crystal, symmetry, case, method, remark, result
reaction NbCp(CO)3* → NbCp(CO)2* + CO* on Si-terminated NbSi2(10-12), -, -, harmonic transition-state theory on RPBE//rev-vdW-DF2, "the surface itself rearranges; the barrier may be too low, as DFT didn't follow the whole path; the barrier may be far too high, as the path may not begin at the reactant's lowest pose; an earlier saddle may be higher", "log10(k1/s⁻¹), forward step, T = 200 °C 10.3; log10(k1/s⁻¹), forward step, T = 300 °C 10.8; log10(k1/s⁻¹), forward step, T = 400 °C 11.2"
Ti(CH3CH(CH3)O)3(NH3) adsorbed on N/Ti-terminated TiN(100), -, -, optB88-vdW//rev-vdW-DF2, the same calculation in rev-vdW-DF2 missed its lab check, formation energy w.r.t. Ti(s) + CH4(g) + H2O(g) + NH3(g) + H2(g) -0.90 eV
"dangling bond on a silicon atom with two nitrogen and one oxygen nearest neighbors, in the vicinity of the Si2N2O/Si(001) interface", -, 3.4 Å into the amorphous Si2N2O from interface 2, hybrid DFT (HSE06), one site in one model; this method missed its lab check, effective correlation energy U_eff at charge state 0 -0.33 eV
inward diffusion of C at the Al-terminated θ-CuAl2(001) surface, -, "1.4 C atoms/nm², from its most stable site up to 2.15 Å deep to that 2.15 to 4.3 Å deep", rev-vdW-DF2, not checked against measurements, "effective barrier for the overall process, ZPE not included 0.48 eV; zero-point energy correction to the barrier -0.03 eV; prefactor of the rate constant at 300 °C 8.3e+12 s⁻¹"
OH-terminated amorphous InGaZnO4 (6.9 OH/nm²), -, "reaction O-H* + Si2Cl6 → O-Si(SiCl3)Cl2* + HCl (first ligand exchange; SiCl3 = trichlorosilyl), 1.16 nm² cell", RPBE//r²SCAN+rVV10, not checked against measurements; one patch of a glass that a learned potential made, "overall reaction energy, from separated reactants to separated products -0.07 eV; energy change from the separated reactants to the separated products, at the energetically preferred site found 0.12 eV; reaction energy from separated reactants to adsorbed products, before desorption 0.18 eV; desorption energy of the volatile product -0.25 eV"
an O vacancy with 2 N in place of 2 O beside it near the interface of amorphous Al2O3 on amorphous InGaZnO4, -, 1.2 Å into the amorphous Al2O3 from interface 1, DFT (r2SCAN), one site in one model; includes a wider rearrangement of the stack; a lower structure may be missing; not checked against measurements, "passivation reaction energy (exothermic negative), chemical potentials from N2 and O2 molecules, Fermi level at midgap of amorphous InGaZnO4 9.87 eV"
molecule of H2 occupying an interstice in an amorphous oxide of In and Zn in the atomic ratio 1:1, -, "mean over sites beside voids, Fermi level at the conduction band minimum, against H2 gas", HSE06 (relaxed in HSE06), a learned potential made the glass; not checked against measurements, formation energy E_f of the intact H2 molecule with charge 0 0.29 eV
splitting of surface-bound Si3H8 into adsorbed SiH3SiHSiH3 and one hydrogen adatom on the silicon-terminated (112) face of tetragonal MoSi2 precovered with 12.1 oxygen atoms per square nanometer, -, 1.24 nm² cell, rev-vdW-DF2, the layer has a lower arrangement that the search missed; the surface itself rearranges; may include a further rebuilding of the surface, "stretched Si-H bond length in the TS geometry (bond breaking) 2.12 Å; transition-state imaginary-mode wavenumber with immobile slab atoms, sign dropped 1010 cm⁻¹; net atomic Bader charges summed over the adsorbate in the transition state -0.28 e; ZPE difference between transition state and initial state -0.04 eV"
amorphous HfO2 with 6.7 OH per nm², -, "reaction O-[C3H9Si]* + Hf(NMe2)4 → O-Hf(NMe2)3* + [C3H9Si]NMe2 (Hf(NMe2)4 = tetrakis(dimethylamido)hafnium) at a full inhibitor layer of methoxytrimethylsilane (bound by SiMe3(OMe) + H* → SiC3H9* + CH4O; 2.5 per nm²), 1.19 nm² cell", ωB97M-V//r²SCAN+rVV10, not checked against measurements; an unconfirmed saddle; one patch of a glass that a learned potential made; other bonds change too, TS energy relative to separated reactants 0.62 eV; activation barrier relative to the adsorbed state 1.67 eV
"clean, 2×1-reconstructed three-layer Ge film on Si(001)", -, "reaction Si2H6(g) → SiH3* + SiH3* (dissociative adsorption; the two halves go to the two atoms of one dimer) at whichever two nearby dimer atoms give the lowest path (bare Ge and bare Ge), 2.36 nm² cell", r²SCAN+rVV10, not checked against measurements, "adsorption energy prior to reaction, negative for binding -0.55 eV; energy of the product relative to the separated reactants -1.94 eV"
α-Al2O3, "R-3c, #167", "V_Al, charge -3, no free-carrier scattering, 1e20 defects/cm³, averaged over directions", HSE06 (partly with r²SCAN force constants) + T-matrix and Boltzmann transport, the same calculation in r2SCAN missed its lab check on dopants that give free carriers; the defect's scattering is probably a little low; the change in the bonds probably reaches beyond the atoms calculated; a lower structure may have been missed; this charge state may not be the stable one, reduction in lattice thermal conductivity at 300 K 24 %; additional thermal resistivity at 300 K 8.6 m K/kW
"wz-Al0.75Sc0.25N:Ca,Zr with 2.08% Ca and 2.08% Zr as percentages of all cation sites", -, "stress-free, one quasi-random Al34Sc12ZrCaN48 cell", hybrid DFT (HSE06), -, "open-circuit LA velocity along c, vL^D 9.14 km s⁻¹"
Ti at the coincidence interface of Rh(111) with β-Si3N4(0001), -, "one solute atom per 1.56 nm², matched at 25:3 surface cells, rotated by 30°, Si3N4 strained by 2% and 2%", DFT-PBEsol, "not checked against measurements; an idealized interface, with no sites tried inside the Si3N4", segregation energy at the preferred site with respect to the substitutional position in bulk Rh (negative = exothermic) -0.50 eV
gas-phase insertion pathway from Ga(CH3)3 + SiH2 to Ga(SiH2CH3)(CH3)2, -, -, PW6B95-D3(BJ)//ωB97X-D3(BJ), -, enthalpy of reaction at 298 K -248.9 kJ/mol
gaseous C5F12, -, name: perfluoropentane, r²SCAN-D4//ωB97X-D3(BJ), not checked against measurements, AEA (highly stretched anion) 0.41 eV; vertical photodetachment energy of the anion (markedly stretched structure) 3.12 eV
2×1-reconstructed Si(100) with both atoms of each dimer terminated by one H apiece, -, "reaction Si-H* + HfCp2Cl2 → Si-Hf(C5H5)Cl2* + CpH (HfCp2Cl2 = dichlorobis(cyclopentadienyl)hafnium), 1.18 nm² cell", r²SCAN+rVV10, not checked against measurements, "reaction energy to the adsorbed products, relative to the separated reactants 0.87 eV; energy of the separated products relative to the separated reactants 0.96 eV; ΔE_des (gaseous product) 0.08 eV"